First-principles data

With optB88-vdW//rev-vdW-DF2, we obtain for Co(acac)2 adsorbed on Co/Si-terminated CoSi(100) precovered with 3.8 I per nm² (1.56 nm² cell, acac: acetylacetonate) (remark: the same calculation in rev-vdW-DF2 missed its lab check on clean surfaces; a pose with a barely broken bond is lower; an adsorbed state may be short-lived; the search may have missed a lower arrangement of the layer) an adsorption energy (negative if bound) of -2.30 eV and a change in adsorption energy from the clean surface (positive if weaker) of 0.73 eV.
Calculations on SiMe4 adsorbed on amorphous Al2O3 with 7.2 F per nm² (adsorbed as the whole molecule, 0.90 per square nanometre) with rev-vdW-DF2//r²SCAN+rVV10 (remark: not checked against measurements; one small patch, and a learned potential made the glass; the surface is metastable, as it has a lower form) yield an adsorption energy (negative if bound) of -0.51 eV.
With rev-vdW-DF2//r²SCAN+rVV10, we obtain for Cl$_2$ adsorbate on a clean AlN(10$\bar{1}$0) substrate (adsorbed as the whole molecule, 1.08 per square nanometre) (remark: not checked against measurements; at best metastable, as a reacted form is lower in r2SCAN+rVV10) an adsorption energy (negative if bound) of -1.22 eV.
Calculations on O2 adsorbed on α-cristobalite SiO2(101) with 4.9 NH2 per nm² (coverage 0.61 per nm², intact) with rev-vdW-DF2//r²SCAN+rVV10 (remark: not checked against measurements; the surface is metastable, as it has a lower form) yield an adsorption energy (negative if bound) of -0.13 eV.
With rev-vdW-DF2, we obtain for Ir(acac)3 adsorbed on Ir(211) precovered with 5.5 CH3 per nm² (1.82 nm² cell, acac: acetylacetonate) (remark: this method missed its lab check on clean surfaces) an adsorption energy (negative if bound) of -1.04 eV and a change in adsorption energy from the clean surface (positive if weaker) of 2.18 eV.
With ωB97M-V//r²SCAN+rVV10, we obtain for O$_2$ on m-ZrO$_2$($\bar{1}$11) bearing 2.3 singly coordinated OH, 2.3 bridging OH and 2.3 molecular H$_2$O per nm² (adsorbed as the whole molecule, 0.75 per square nanometre) (remark: not checked against measurements) an adsorption energy (negative if bound) of -0.21 eV.
With r²SCAN+rVV10//rev-vdW-DF2, we obtain for CH$_3$-precovered Ru(0001) (5.9 CH$_3$ per nm²) with adsorbed CH$_3$OH (in-plane cell area 1.02 nm²) (remark: the same calculation in rev-vdW-DF2 missed its lab check on clean surfaces) an adsorption energy (negative if bound) of -0.57 eV and a change in adsorption energy from the clean surface (positive if weaker) of 0.34 eV.
Calculations on SiH$_2$Cl$_2$ adsorbed on Ni-terminated δ-Ni$_2$Si(100) (axes b < a < c) precovered with 5.7 CO per nm² (in-plane cell area 1.05 nm²) with optB88-vdW//rev-vdW-DF2 (remark: the same calculation in rev-vdW-DF2 missed its lab check on clean surfaces; the layer rearranges into a higher form than its reference, and a lower one may exist; an adsorbed state may be short-lived) yield an adsorption energy (negative if bound) of -1.26 eV.